Calculated properties

With DFT-PBEsol, we obtain for Au migration by the vacancy mechanism in Al (Fm-3m) (path: the lowest for long-range travel, on Al's site, paired with a vacancy of Al) (remark: a rival form or path lies close; this method missed its lab check) an E_m(ΔV/V_0 = -1.5%, hydrostatic strain) of 0.576 eV, an E_m(ΔV/V_0 = +1.5%, hydrostatic strain) of 0.518 eV, an activation energy for migration in the most favorable orientation, (111) biaxial strain of -2% of 0.555 eV, an activation energy for migration in the most favorable orientation, (111) biaxial strain of +2% of 0.472 eV, a lowest migration barrier over all orientations with uniaxial stress along [100] giving -1% strain of 0.548 eV and a lowest migration barrier over all orientations with uniaxial stress along [100] giving +1% strain of 0.513 eV.
Calculations on Hf interstitial migration in cubic O₃Y₂ (Ia3̄, #206) (path: the lowest for long-range travel, charge +2) with DFT-r2SCAN (remark: not checked against measurements) yield an E_m(ΔV/V_0 = -1.5%, hydrostatic strain) of 2.197 eV, an E_m(ΔV/V_0 = +1.5%, hydrostatic strain) of 2.057 eV, an activation energy for migration in the most favorable orientation, (001) biaxial strain of -2% of 2.058 eV, an activation energy for migration in the most favorable orientation, (001) biaxial strain of +2% of 1.774 eV, a lowest migration barrier over all orientations with uniaxial stress along [110] giving -1% strain of 2.044 eV and a lowest migration barrier over all orientations with uniaxial stress along [110] giving +1% strain of 1.996 eV.
With DFT-r2SCAN, we obtain for Ni interstitial migration in AsGa (path: the lowest for long-range travel, charge 0) (remark: this method missed its lab check) an E_m(ΔV/V_0 = -1.5%, hydrostatic strain) of 0.451 eV, an E_m(ΔV/V_0 = +1.5%, hydrostatic strain) of 0.478 eV, an activation energy for migration in the most favorable orientation, (001) biaxial strain of -2% of 0.409 eV, an activation energy for migration in the most favorable orientation, (001) biaxial strain of +2% of 0.443 eV, a lowest migration barrier over all orientations with uniaxial stress along [110] giving -1% strain of 0.454 eV and a lowest migration barrier over all orientations with uniaxial stress along [110] giving +1% strain of 0.468 eV.
With DFT-PBEsol, we obtain for Mg migration by the vacancy mechanism in Ag (Fm-3m) (path: the lowest for long-range travel, on Ag's site, paired with a vacancy of Ag) (remark: this method missed its lab check) an E_m(ΔV/V_0 = -1.5%, hydrostatic strain) of 0.713 eV, an E_m(ΔV/V_0 = +1.5%, hydrostatic strain) of 0.644 eV, an activation energy for migration in the most favorable orientation, (111) biaxial strain of -2% of 0.718 eV, an activation energy for migration in the most favorable orientation, (111) biaxial strain of +2% of 0.602 eV, a lowest migration barrier over all orientations with uniaxial stress along [100] giving -1% strain of 0.649 eV and a lowest migration barrier over all orientations with uniaxial stress along [100] giving +1% strain of 0.619 eV.
With DFT-r2SCAN, we obtain for Ru interstitial migration in α-quartz GeO₂ (P3₁21, #152) (path: the lowest for long-range travel along one line, charge +1) (remark: the supercell may bias an open shell's anisotropy; not checked against measurements) an E_m(ΔV/V_0 = -1.5%, hydrostatic strain) of 0.243 eV, an E_m(ΔV/V_0 = +1.5%, hydrostatic strain) of 0.188 eV, a diffusion barrier at -2% equibiaxial strain in the (001) plane of 0.301 eV, a diffusion barrier at +2% equibiaxial strain in the (001) plane of 0.125 eV, a lowest migration barrier over all orientations with uniaxial stress along [100] giving -1% strain of 0.263 eV and a lowest migration barrier over all orientations with uniaxial stress along [100] giving +1% strain of 0.192 eV.